Simulation summary

[MACE-MPA-0 (machine-learned potential)] CdZn₂S₃ in Cm, In atom occupying a Cd lattice site (site 2 of 2), substituted fraction x = 1/6: substitution energy = 0.24 eV
[SCAN] GaB₂P₂Sb in P3m1, As atom occupying a P lattice site (next to 3 B and 1 Ga), substituted fraction x = 1/8 (remark: doubtful: it includes the strain energy of another functional's geometry): substitution energy = 0.03 eV
[vdW-DF-cx] MnAl in Pm3̄m, Be atom occupying an Al lattice site, substituted fraction x = 1/16 (remark: doubtful: it includes the strain energy of another functional's geometry): substitution energy = 0.53 eV
[hybrid DFT (HSE06)] Nb₃WSeTe₇ in Cm, Sb atom occupying a Nb lattice site (site 2 of 3), substituted fraction x = 1/9 (remark: doubtful: it includes the strain energy of another functional's geometry): substitution energy = 3.42 eV